Simulation summary

formula	case	functional	remark	O 1s XPS binding energy shift vs. the mean over O atoms in the defect-free film [eV]
amorphous InGaZnO4 of low density (5.53 g/cm³)	O atom (neighbours Ga at 1.94 Å (which has 5 O), Zn at 2.01 Å (4 O), In at 2.12 Å (5 O), In at 2.20 Å (5 O); 3.3 Å from the defect) at interstitial H (charge -1; as H on metal; nearest metals Zn at 1.6 Å, Zn at 1.7 Å, In at 3.2 Å, In at 3.4 Å and Zn at 3.4 Å)	HSE06 ΔSCF on r2SCAN geometries	not checked against measurements; a learned potential made the glass; usually not the lowest form at this charge; without the cell's charged background, about 0.2 eV higher per unit of positive charge	-0.06